Simulation summary

DFT (LDA) run on MnP-type FeAs finished: max. atomic spin moment ms = 0.807 μ_B; vs experiment: ordered moment 0.5 μB (MnP type, for Fe, double-helical magnetic order)
PBE+D3(BJ) run on PtSSe (No. 12), biaxial ε∥ = +3%, (010) plane finished: length of lattice vector a = 11.88 Å, cell length b = 3.616 Å, lattice parameter c = 6.535 Å, density = 8.612 g/cm3, avg. NN distance rNN = 2.447 Å, minimum first-shell coordination distance d_min of S = 2.409 Å
DFT-PBEsol run on HfTiS6, sheet, -2% biaxial strain in its plane finished: avg. NN distance rNN = 2.293 Å, thickness excluding van der Waals radii = 5.826 Å, minimum first-shell coordination distance d_min of Ti = 2.470 Å, longest Ti–neighbour distance in the first coordination sphere = 2.587 Å
DFT (LDA) run on post-perovskite CaRhO3 finished: electronic density of states near the Fermi level (within about 0.2 eV) = 0.707 states/eV per atom, spin polarization near the Fermi level = -10.20 %, max. atomic spin moment ms = 0.332 μ_B